| formula | system | functional | remark | isotropic hyperfine interaction constant of the ¹⁷O nucleus [MHz] | ¹⁷O hyperfine principal value (smallest in magnitude) [MHz] | ¹⁷O hyperfine tensor eigenvalue of second-largest magnitude [MHz] | principal value of A(¹⁷O) with the largest magnitude [MHz] |
|---|---|---|---|---|---|---|---|
| amorphous-phase InGaZnO4 | O atom (neighbours Zn at 1.92 Å (which has 4 O), Zn at 2.05 Å (5 O), In at 2.10 Å (4 O), In at 2.36 Å (6 O); 2.94 Å from the defect) at an O vacancy (charge +1; the missing O was bonded to 2 In, 1 Ga and 1 Zn; nearest metals Zn at 2.2 Å, In at 2.2 Å, In at 2.4 Å, Ga at 2.8 Å and Zn at 3.2 Å) | r²SCAN | not checked against measurements; a learned potential made the glass; it may ionize in a larger cell; this form is never the stable one in HSE06 | -60.1 | -48.6 | -48.9 | -82.7 |